Calculations on a Si vacancy with added 3 H near the interface of SiO2 on the polar faces of 4H-SiC (0.7 Å deep in 4H-SiC, interface 1, Si-face (0001) 4H-SiC/SiO₂) with HISS (remark: one site in one model; the passivant doesn't stay bonded at the defect; the defect moves or rebonds away from this site; includes a wider rearrangement of the stack; its rebonding leaves an atom further out short of a bond; its depth differs with its charge; the same calculation in HSE06 missed its lab check) yield a +4/+1 CTL referenced to the 4H-SiC VBM of 0.13 eV. Calculations on a vacancy of Si in HfSiO4 in I41/amd (charge +2, spin 2, about Cs symmetry, nucleus: Hf with 8 O at 2.06 to 2.30 Å, 4.68 Å from the atom with the most spin) with PBEsol on HSE06 geometries (remark: a lower, rearranged state exists; the state is in doubt; the isotropic part lacks core polarization) yield an isotropic hyperfine coupling constant of ¹⁷⁷Hf of -5.47 MHz and a ¹⁷⁷Hf anisotropic hyperfine parameter b (A∥ = a + 2b) of 0.55 MHz. With HSE06 on r²SCAN geometries, we obtain for an O atom (bonded to 3 In and 1 Ga; 2.73 Å from the defect) at an O vacancy holding two H (charge 0; as two H on metals; the missing O was bonded to 4 In; nearest metals In at 2.1 Å, In at 2.2 Å, In at 2.3 Å, In at 2.4 Å and Ga at 3.2 Å) in a-In–Ga–Zn–O with cation ratio In:Ga:Zn = 4:1:1 (remark: such values missed their lab check; a learned potential made the glass; the sign means little, as η is near 1) a C_Q(¹⁷O) of -3.41 MHz. With PBEsol on HSE06 geometries, we obtain for a defect pair of a N substitutional on O and a Cu interstitial defect (N_O–Cuᵢ) in alpha-Al₂O₃ in R3̄c (charge +2, spin 1, about C1 symmetry, nucleus: Al with 5 O at 1.83 to 1.99 Å and 1 N at 2.03 Å, 3.65 Å from the atom with the most spin) (remark: the isotropic part lacks core polarization) an isotropic ²⁷Al HFCC of 7.30 MHz and a ²⁷Al anisotropic hyperfine constant b (A∥ = a + 2b) of 1.50 MHz. Calculations on the reaction Mg-O-H* + LaCp3 → Mg-O-La(C5H5)2* + CpH (next cycle's ligand exchange; following O-H* + MgCp2 → O-Mg(C5H5)* + CpH and then O-Mg(C5H5)* + H2O → O-Mg(OH)* + CpH; the grafted Mg is bonded to two O and one OH of the surface) on α-cristobalite SiO2(101) with 4.9 single silanols per nm² (1.63 nm² cell) with RPBE//r²SCAN+rVV10 (remark: r2SCAN+rVV10 missed its lab check on barriers; the reference surface relaxed to a lower form; the starting fragment isn't quite the equation's) yield an activation energy from the adsorbed state of 0.47 eV, a transition-state energy relative to the separated reactants of 0.92 eV, an E_a,rev (from adsorbed products) of 0.84 eV and an overall ΔE‡ including the desorption step (greatest rise from any state to any that follows it) of 0.92 eV. With r²SCAN ΔSCF on r²SCAN+rVV10 geometries, we obtain for a C atom (bonded to H and 2 C; one of 4 alike) of intact adsorbed benzotriazole on adsorbate-free (111) surface of CoSi₂ with Si/Co/Si as its top three atomic layers (adsorbate coverage of 0.91 per nm²) (remark: its lab check passed, but had no case like this) a binding energy of the C 1s photoemission line (zero at the Fermi level, calibrated using one measured line) of 284.61 eV. Calculations on an O atom (bonded to 4 Zn; 3.45 Å from the defect) at an O vacancy (charge +2; the missing O was bonded to 1 Ga and 2 Zn; nearest metals Zn at 2.0 Å, Zn at 2.7 Å, Ga at 2.7 Å, Zn at 2.8 Å and Zn at 3.0 Å) in amorphous Ga-Zn oxide (Ga:Zn = 1:5) with LAK on r²SCAN geometries (remark: such values missed their lab check; a learned potential made the glass; includes a lasting rearrangement of the glass) yield a C_Q(¹⁷O) of 2.05 MHz. With GGA-PBEsol, we obtain for a single Zn adatom at a type-A step edge (square microfacet) of Ru(0001) a distance to the closest Ru atom at the foot of the step of 2.57 angstrom, a net Bader charge at the bottom of the step of 0.21 e and an absolute value of the Hirshfeld magnetic moment at the step's foot of 0.00 μB.